First-principles data

HSE06 on r²SCAN geometries gives a Ga atom (bonded to 4 O at 1.81 to 1.88 Å) (the highest in coupling of 4 such) in low-density amorphous structure of InGaZnO4 at 5.24 grams per cubic centimetre (quenched sample no. 3, free of defects) (remark: such values missed their lab check; a learned potential made the glass; the sign means little, as η is near 1) a quadrupole coupling C_Q of ⁷¹Ga of 14.9 MHz.